First-principles data

Q: What does MEAM (force field) give for Ni5V [Cmmm] (remark: doubtful: it relaxed to a cell whose proportions differ from the given one's by over 8%)?
A: The mean atomic volume is 11.6 Å³ per atom.

Task: estimate the r2SCAN+D3(BJ) result for TiSe2 [R-3m] (+1.6% biaxial strain in the (0001) plane).
Answer: lattice parameter a 3.592 angstrom, unit-cell parameter c 18.53 angstrom, ρ_calc 4.954 g/cm^3, average nearest-neighbour interatomic distance 2.560 angstrom, minimum distance from Se to its nearest neighbors 2.560 angstrom and longest Se bond length in the first coordination shell 2.560 angstrom
Experimentally, unstrained TiSe2 (hexagonal, P-3m1) has a density of 5.26 g/cm³.

Task: estimate the MACE-MPA-0 (machine-learned potential) result for AlCo2Zr [P4/mmm] (67% unlike-species pairs, P4/mmm ordering).
Answer: energy relative to the ordered Fm-3m structure 93.89 meV atom⁻¹

Task: estimate the r2SCAN-L result for MoN2W [P-6m2] (P = 5 GPa).
Answer: N(E) within ~0.4 eV of EF 0.568 states/eV per atom

Q: What does PET-OMAD-S (machine-learned potential) give for BiCu6SbSn2 [P-6m2]?
A: The elastic stiffness c11 is 78.32 GPa, the elastic stiffness c12 is 128.9 GPa, the elastic stiffness c13 is 64.01 GPa, the elastic stiffness c33 is 125.8 GPa and the elastic stiffness c44 is -3.10 GPa.

Q: What does PBEsol+DMFT give for AgCo2Nb [Fm-3m]?
A: The largest local d moment surviving at long times in the paramagnet is 0.217 Bohr magnetons, the max. d-shell μ_inst is 1.750 Bohr magnetons and the mass enhancement m*/m is 1.525.

Task: estimate the r²SCAN result for Co2HfPt2Zn2Zr [P-4m2] (same cell size and shape as HfZrCo2Ni2Zn2).
Answer: N(E) within ~0.2 eV of EF 0.264 states/eV per atom, near-EF spin polarization 89.28 % and largest atomic spin magnetic moment 1.208 Bohr magnetons

Task: estimate the revTPSS result for C3Ti3V [Cmcm].
Answer: N(E) within ~0.4 eV of EF 0.444 states/eV per atom